We ran r2SCAN+rVV10 on Nb2Rh2In (I4/mmm) and found that its DOS within ~0.4 eV of E_F is 0.807 states/eV per atom.
We ran SevenNet-l3i5 (machine-learned potential) on ScZnIn (#216) and found that its shear modulus (VRH average) is 17.43 GPa, its E_VRH is 47.77 GPa, its elastic stiffness coefficient c11 is 95.11 GPa, its elastic stiffness coefficient c12 is 44.36 GPa, its elastic stiffness coefficient c44 is 13.50 GPa and its Poisson's ratio (Voigt–Reuss–Hill average) is 0.370.
When MgHgZnSe3 (#156) is calculated with PBEsol, the incompressibility is 53 GPa.
We ran HSE06+BSE on 2H-PbI2 and found that its refractive index at λ = 589 nm from the Bethe–Salpeter equation is 2.963. In experiments on PbI2 (P-3m1), the refractive index is 2.7.